Simulation summary

Crystal  Symmetry  Method  Result
Mg3Se2Te  Imm2, #44  HLE16  average electronic part of the relative permittivity 3.921; directionally averaged long-wavelength refractive index 1.980
Rb2RuO2Cl4  I4/mmm, #139  DFT-PBEsol  average electronic part of the relative permittivity 3.061; directionally averaged long-wavelength refractive index 1.750
LiAgAl2Se3Te  P1, #1  DFT-r2SCAN  average electronic part of the relative permittivity 5.641; directionally averaged long-wavelength refractive index 2.375
SrLa2O2F4  I4/mmm, #139  EV93  average electronic part of the relative permittivity 3.335; directionally averaged long-wavelength refractive index 1.826; signed birefringence (nε − nω) -0.052